Simulation summary

We ran r2SCAN meta-GGA on NaF3 (P-3) and found that its magnetic moment is 0.00 Bohr magnetons per atom.